monoclinic hafnium dioxide (P2_1/c), Ta at the Hf position neighboring Y at the Hf position (TaHf–YHf), defect charge +1, electron spin 1/2, point symmetry ~C1 / DD-PBE0 on HSE06 geometries / net spin on all the Hf atoms: -0.03 electrons / net spin on all the O atoms: 1.04 electrons / net spin on all the Ta atoms: 0.00 electrons / net spin on all the Y atoms: 0.00 electrons
HfZrO4 (Pc), La on Hf's site next to N on O's site, polar orthorhombic phase, Hf and Zr in alternate (001) planes, charge +1, spin 1/2, on the O site with 2 Hf and 2 Zr at a mean 2.19 Å, about C1 symmetry / HSE06 (remark: this charge is never the stable one) / net spin on all the Hf atoms: 0.00 electrons / net spin on all the La atoms: 0.00 electrons / net spin on all the N atoms: 0.67 electrons / net spin on all the O atoms: 0.34 electrons / net spin on all the Zr atoms: 0.00 electrons